[r2SCAN meta-GGA] Ni4BiSb12 (Im-3): average atomic basin volume of nickel from Bader analysis = 13.9 Å3, average atomic basin volume of bismuth from Bader analysis = 28.1 Å3, average atomic basin volume of antimony from Bader analysis = 26.1 Å3
[r2SCAN meta-GGA] LaScNi4Ga2 (P-6m2): average atomic basin volume of lanthanum from Bader analysis = 22.5 Å3, average atomic basin volume of scandium from Bader analysis = 10.7 Å3, average atomic basin volume of nickel from Bader analysis = 15.8 Å3, average atomic basin volume of gallium from Bader analysis = 16.4 Å3
[r2SCAN meta-GGA] Ti2NbSb2 (Cmc21): average atomic basin volume of titanium from Bader analysis = 12.2 Å3, average atomic basin volume of niobium from Bader analysis = 19.4 Å3, average atomic basin volume of antimony from Bader analysis = 28.9 Å3
[r2SCAN meta-GGA] YAu4In3 (R-3m): average atomic basin volume of yttrium from Bader analysis = 15.2 Å3, average atomic basin volume of gold from Bader analysis = 24.7 Å3, average atomic basin volume of indium from Bader analysis = 18.3 Å3